{"formula": "Hf2ZrAlN", "sg": "Cmcm", "xc": "DFT (r2SCAN)", "bulk modulus B0 [GPa]": 158}
{"formula": "K₂CeMgTe₄", "sg": "No. 10", "xc": "r2SCAN+rVV10", "ΔEf [eV atom⁻¹]": -1.29}
{"formula": "Mg4Pt3Zn", "sg": "I4/mmm", "xc": "DFT (r2SCAN)", "hyperbolic bandwidth [eV]": 0.00, "average interband ε₂ between 800 and 2500 nm": 52}
{"formula": "Li₃ScNp₂Se₆", "sg": "No. 12", "xc": "r2SCAN shifted to the HSE06 gap", "theoretical optical absorption onset relative to Eg [eV]": 0.47, "direct absorption onset at α = 10 μm⁻¹ [eV]": 1.92, "linear absorption coefficient (direct transitions, 589 nm) [per μm]": 14, "η_max of an ideal 0.5 μm thick solar cell (direct transitions only) [%]": 19.0}